With r²SCAN+rVV10, we obtain for K2PrCl5 (space group #62) a formation enthalpy of -2.57 eV per atom.
Calculations on stannite Cu2CdSnS4 (space group #121) with DFT (r2SCAN) yield a 1D u_rms(Cu) at 298 K of 0.134 angstrom, a 1D u_rms(Cd) at 298 K of 0.121 angstrom, a 1D u_rms(Sn) at 298 K of 0.095 angstrom and a 1D u_rms(S) at 298 K of 0.102 angstrom.
With DFT (r2SCAN), we obtain for Ba3LaO4 (space group #31) (remark: has imaginary modes; without LO-TO splitting) a highest Γ-point phonon frequency of 441 cm⁻¹.
With DFT (r2SCAN), we obtain for SnP2Se6 (space group #146) a n_o of 3.046 and a refractive index for light polarized along the c axis of 2.483.
With r²SCAN + spin-orbit coupling, we obtain for hole transport in ordered Ba1.5Sr0.5GeO4 (space group #164) (remark: The holes are so heavy that they may hop rather than move in bands, which the calculation assumes) a S at carrier concentration 1e+18 cm⁻³ and T = 300 K of 752 μV K⁻¹, a S at carrier concentration 1e+19 cm⁻³ and T = 300 K of 554 μV K⁻¹, a S at carrier concentration 1e+20 cm⁻³ and T = 300 K of 358 μV K⁻¹ and a S at carrier concentration 1e+21 cm⁻³ and T = 300 K of 174 μV K⁻¹.
With DFT (r2SCAN), we obtain for ZnZrNb2O8 (space group #3) a volume of 11.7 Å3/atom.
Calculations on SrFe2OS2 (space group #59) with DFT (r2SCAN) (remark: without LO-TO splitting) yield a highest Γ-point phonon frequency of 644 cm⁻¹.
With r²SCAN + spin-orbit coupling, we obtain for Bi2S3 (space group R-3m) (remark: The undoped crystal's own electrons and holes change the coefficient by 10 μV/K or more up to 10¹⁹ per cm³ at 600 K and up to 10²⁰ at 900 K, and the second set's often at heavier doping and lower temperature too. Those values, of which some even have their sign reversed, hang on the gap, and on giving electrons and holes the same relaxation time. r2SCAN usually makes a gap too narrow. HSE06 gives these bands a gap of 0.61 eV) a S_undoped(300 K) with DOS scattering of -579 μV K⁻¹, a S_undoped(600 K) with DOS scattering of -336 μV K⁻¹ and a S_undoped(900 K) with DOS scattering of -237 μV K⁻¹.
Calculations on Li14P2O3N6 (space group #147) (at a temperature of 600 K) with DFT (r2SCAN) yield a lattice thermal conductivity along the a axis of 4.1 W/mK, a b-axis lattice thermal conductivity of 4.1 W/mK and a c-axis lattice thermal conductivity of 3.6 W/mK.
With DFT (r2SCAN), we obtain for Ba2Cu2AlF12 (space group #2) a root-mean-square displacement of barium atoms along a at 298 K of 0.111 angstrom, an rms vibrational amplitude of Ba in the b direction at 298 K of 0.090 angstrom, a 298 K rms displacement ⟨u_c²⟩^(1/2) of barium atoms of 0.100 angstrom, a root-mean-square displacement of copper atoms along a at 298 K of 0.087 angstrom, an rms vibrational amplitude of Cu in the b direction at 298 K of 0.081 angstrom and a 298 K rms displacement ⟨u_c²⟩^(1/2) of copper atoms of 0.082 angstrom.
With DFT (r2SCAN), we obtain for D022 VAl3 (remark: without LO-TO splitting) a highest Γ-point phonon frequency of 401 cm⁻¹.
Calculations on orthorhombic Sr2Si with DFT (r2SCAN) (remark: without LO-TO splitting) yield a highest Γ-point phonon frequency of 235 cm⁻¹.
With r²SCAN+rVV10, we obtain for MgGa2Se4 (space group #166) a 1D u_rms(Mg) at 0 K of 0.062 angstrom, a 1D u_rms(Ga) at 0 K of 0.045 angstrom and a 1D u_rms(Se) at 0 K of 0.045 angstrom.
With HSE06 + spin-orbit coupling, we obtain for Zr2TiNi4Sb4 (space group I-42m) an intrinsic Seebeck coefficient at 600 K of -7 μV K⁻¹ and an intrinsic Seebeck coefficient at 900 K of -44 μV K⁻¹.
With DFT (r2SCAN), we obtain for Ca2Al2Sn2O9 (space group #60) a maximum polar-mode LO frequency ω_LO of 908 cm⁻¹.
With DFT (r2SCAN), we obtain for SrHfGe2O7 (space group #5) a max. EO coefficient r_ij of 2.87 pm/V, a maximum n³r of 17.5 pm/V and a highest n³r normalized by the relative permittivity in the field direction of 1.47 pm/V.
Calculations on keatite SiO2 with DFT (r2SCAN) yield a dimensionless Fröhlich coupling strength for electrons of 1.96, a binding energy of the electron polaron of 187 meV, an electron effective mass including polaronic renormalisation of 0.77 m0 and an effective LO phonon energy ħω_LO of 93 meV.
With r²SCAN+rVV10, we obtain for PdAuF6 (space group #2) a net magnetization of 0.00 Bohr magnetons per atom.
Calculations on La2OSeF2 (space group P63/m) with DFT (r2SCAN) yield a 298 K rms displacement ⟨u_c²⟩^(1/2) of fluorine atoms of 0.094 angstrom and an rms displacement of F perpendicular to c at 298 K of 0.100 angstrom.
Calculations on free carriers (electrons) in BiZnO2F (space group #99) with HSE06 + spin-orbit coupling yield a maximum power factor per unit relaxation time (PF/τ) at 300 K of 2.6 ×10¹⁰ W/(m K² s), a maximum power factor per unit relaxation time (PF/τ) at 600 K of 7.4 ×10¹⁰ W/(m K² s) and a maximum power factor per unit relaxation time (PF/τ) at 900 K of 13 ×10¹⁰ W/(m K² s).
Calculations on IrGe (space group #62) with DFT (r2SCAN) yield a median phonon energy weighted by contribution to the resistivity at 77 K of 7.3 meV.
Calculations on CsMn4Cl9 (space group #88) with r²SCAN+U+rVV10 yield a mean on-site interatomic force constant (IFC) for Cs of 20 N/m, a mean on-site interatomic force constant (IFC) for Mn of 90 N/m and a mean on-site interatomic force constant (IFC) for Cl of 67 N/m.
With r²SCAN + spin-orbit coupling, we obtain for Cu2AuSbS4 (space group #121) (remark: The undoped crystal's own electrons and holes change the coefficient by 10 μV/K or more up to 10²⁰ per cm³ at 300 K, up to 10²⁰ at 600 K and up to 10²¹ at 900 K, and the second set's often at heavier doping and lower temperature too. Those values hang on the overlap, and on giving electrons and holes the same relaxation time. r2SCAN can close a real gap. HSE06 gives these bands a gap of 0.34 eV) a S_undoped(300 K) with DOS scattering of -55 μV K⁻¹, a S_undoped(600 K) with DOS scattering of -44 μV K⁻¹ and a S_undoped(900 K) with DOS scattering of -29 μV K⁻¹.
Calculations on BaMn2Sb2 (space group #139) with r²SCAN+rVV10 and HSE06 yield a maximum polar-mode LO frequency ω_LO of 212 cm⁻¹.